| crystal | space group | case | method | remark | result | measured |
|---|---|---|---|---|---|---|
| wolframite-type MnMoO4 | P2/c | - | HSE06 hybrid DFT | - | calculated bandgap 2.8 eV | - |
| monoclinic La3NiGa | C2/m | - | r2SCAN meta-GGA | - | lowest principal resistivity ρ_min at 300 K (phonon scattering only) 210.22 μΩ cm | - |
| α-MgSO4 | - | - | r2SCAN meta-GGA | - | heat of formation -2.1 eV/atom | formation enthalpy = -1284.9 kJ/mol, or -2.2195 eV/atom (298 K) |
| CuGaSnS4 | I-4 | (101) surface | r2SCAN meta-GGA | - | E_surf 0.5 J/m^2 | - |
| rhombohedral V3N2 | R-3c | - | r2SCAN meta-GGA | - | r2SCAN resistivity of a square wire of width 8 nm at 300 K, including any spin-orbit correction 65.8 μΩ cm; electron transport relaxation time τ_tr at 300 K (Drude model, r2SCAN, incl. any SOC correction) 7.7 fs; electrical resistivity due to phonon scattering at 77 K in the Ziman approximation, using r2SCAN with any correction for spin-orbit interaction 4.04 μΩ cm; Drude plasma frequency from r2SCAN, SOC-corrected where applicable 3.41 eV; r2SCAN phonon-limited temperature coefficient of resistivity α at 300 K with any correction for spin-orbit coupling 0.436 % per K; maximum-to-minimum directional resistivity ratio 1.05 | - |
| cubic Y12Pd6Al(111) | Im-3 | - | r2SCAN meta-GGA | - | vacuum work function 3.3 eV | - |
| tetragonal Pd5CdP | P4/mmm | - | r2SCAN meta-GGA | - | cell volume per atom 15 Å^3/atom | - |
| rhombohedral ErBiO3 | R3c | - | r2SCANh | - | high-frequency relative permittivity 4.57; lowest zone-center optical phonon frequency 75 cm^-1; ω_max(Γ) with LO–TO splitting 645 cm^-1 | - |
| monoclinic LiCaZn(001) | C2/m | - | r2SCAN meta-GGA | - | vacuum work function 2.8 eV | - |
| RbNa2HoBr6 | C2 | - | r2SCAN+rVV10 | 4f moments left out | net spin moment 0.0 μB/atom | - |
| orthorhombic AgGaTeSe | I2_12_12_1 | - | Boltzmann equation in r2SCAN+rVV10 | - | ratio of coherence conductivity κ_c to total lattice thermal conductivity κ_L at 300 K (BTE with the r2SCAN functional) 20.31 %; max-to-min anisotropy ratio of the phonon thermal conductivity at 300 K from r²SCAN BTE calculations 1.11; smallest principal value of the lattice thermal conductivity tensor at 300 K from the Boltzmann transport equation with r²SCAN 0.58 W m-1 K-1; average frequency-normalised phonon linewidth at 300 K (Boltzmann transport, r2SCAN) 5.84 %; average lattice thermal conductivity at 300 K from the Boltzmann transport equation with r2SCAN 0.60 W m-1 K-1 | - |
| TiVO3 | R-3 | temperature: 300 | r2SCAN+U | without scattering by spins | lattice thermal conductivity along the most conductive direction at 300 K (BTE, r2SCAN+U) 17.47 W m-1 K-1; average lattice thermal conductivity of the isotopically pure crystal at 300 K (BTE, r2SCAN+U) 15.88 W m-1 K-1; κ_ph,a (300 K, r2SCAN+U BTE) 14.98 W m-1 K-1; κ_lat,b (300 K, BTE, r²SCAN+U) 14.98 W m-1 K-1; c-axis lattice thermal conductivity at 300 K from the Boltzmann transport equation with r2SCAN+U 17.47 W m-1 K-1 | - |
| rhombohedral ZnInSbTe | R3m | - | derived from AMSET without the carriers' screening of phonons (r2SCAN's bands fitted to HSE06's, with spin-orbit coupling), and from the phonons' Boltzmann equation (r2SCAN+rVV10) | - | maximum p-type thermoelectric figure of merit at 600 K (κ_L scaled from 300 K) 0.175 | - |
| layered LiCrO2 | - | - | r2SCAN+U with the gap of HSE06, with independent particles | - | film extinction coefficient at 193 nm 0.29; film RI at 193 nm 2.47 | - |
| trigonal RbPSe3 | P3_121 | - | r2SCAN+rVV10 | - | heat of formation -0.6 eV/atom | - |
| orthorhombic Ba2MgIr4Ge4 | Cmcm | - | r2SCAN+rVV10 | - | shear modulus G 51 GPa; elastic modulus 133 GPa | - |
| Heusler Co2ZrAl(221) | - | - | r2SCAN meta-GGA | - | E_surf 2.5 J/m^2 | - |
| tetragonal Ta2W5 | I4/mmm | spin-orbit: if heavy | Eliashberg theory (on r2SCAN's linear response, with PBEsol's spin-orbit correction) | - | superconducting T_c within the isotropic approximation to Eliashberg theory 0.0 K; r2SCAN superconducting critical temperature from the anisotropic Eliashberg equations with any spin–orbit coupling (SOC) correction applied 0.0 K; λ_ep 0.14; logarithmic average phonon frequency ω_log in r2SCAN, including any spin-orbit correction 18.1 meV; linear specific heat coefficient γ_el (r2SCAN, incl. any SOC correction) 5.77 mJ/(mol K²); electron–phonon coupling constant times mean square phonon energy (r2SCAN, including any spin–orbit correction) 55 meV² | - |
| tetragonal In2SbTe | P4/mmm | - | r2SCAN meta-GGA | - | transport spin polarisation P_t (negative for minority spin) 0.00 %; smallest principal value of the plasma frequency tensor 5.68 eV; maximum plasma frequency over all directions 6.03 eV; ρλ product 16.4 10⁻¹⁶ Ω m²; ρ_0λ along the optimal transport axis 15.4 10⁻¹⁶ Ω m²; ρλ along the worst axis 18.9 10⁻¹⁶ Ω m² | - |
| orthorhombic SmPtGe2 | Immm | - | r2SCAN, for the best-conducting or the mean polarisation | above a zero of ε1 at 1.21 eV that is too damped to count | first plasmon energy E_p (best-conducting or mean polarisation) 15.99 eV | - |
| monoclinic Ca3Ga2N4 | C2/c | - | r2SCAN meta-GGA | - | calculated bandgap 2.5 eV | - |
| rhombohedral Ga3O3(AsO4) | R3m | - | r2SCAN+rVV10 | - | net spin moment 0.0 μB/atom | - |
| monoclinic Zn(N3)2 | P2_1/c | - | HSE06+D3 | - | heat of formation 0.4 eV/atom | Zn(N3)2 (phase not stated): formation enthalpy = 52 kcal/mol (298.15 K) |
| Cu2GaBSe4 | I-4 | - | HSE06 hybrid DFT | - | heat of formation -0.4 eV/atom | - |
| tetragonal Zr2Sb | I4/mmm | - | linear response in r2SCAN | - | λ_ep 0.40 | - |
| rhombohedral AlSe | R3m | - | self-consistent phonons (a learned potential corrected by r2SCAN+rVV10, on DFT's structure as the potential relaxed it when warm) | - | SCPH stabilisation temperature with a machine-learned force field corrected to the r2SCAN level 0.0 K; anharmonicity measure σ^A at 600 K without zero-point motion (SCPH, r2SCAN-corrected potential) 0.26; lowest cell-doubling ω_static (SCPH, 600 K, r2SCAN-corrected MLP) 16 cm^-1; lowest static optical phonon frequency at Γ (SCPH, r²SCAN-corrected potential, 600 K) 62 cm^-1; static frequency of the lowest zone-center optical phonon, if polar, at 600 K (SCPH, r2SCAN-corrected potential) 62 cm^-1; lowest static mode wavenumber in the superlattice at 600 K from SCPH using an r2SCAN-corrected machine-learned force field 16 cm^-1 | - |
| monoclinic La2OS2 | P2_1/c | - | HSE06 hybrid DFT | - | lattice thermal conductivity along the most conductive direction at 300 K from the Boltzmann transport equation with HSE06 3.54 W m-1 K-1 | - |
| tetragonal MgCdGe2P4 | I-4 | - | r2SCAN+rVV10 | - | crystallographic density D_x 3.82 g/cc; ΔE vs. competing phases 4 meV/atom; energy of cohesion 3.46 eV/atom | - |
| monoclinic DyPd8P2 | C2/m | - | r2SCAN meta-GGA | 4f levels left out | calculated bandgap 0.0 eV | - |
| HgIn4Te3 | C2/m | - | r2SCAN+rVV10 | - | cell volume per atom 34 Å^3/atom | - |
| trigonal Ti6Al2C | P-3m1 | - | r2SCAN meta-GGA | - | rms electron velocity at the Fermi level 1.70 10⁵ m/s; ω_p,a 1.48 eV; ω_p,b 1.48 eV; c-axis plasma energy ħω_p 2.64 eV | - |
| rhombohedral ordered YMg1.5Zn1.5 | R3m | - | isotropic Eliashberg theory in r2SCAN | - | superconducting T_c within the isotropic approximation to Eliashberg theory 0.0 K | - |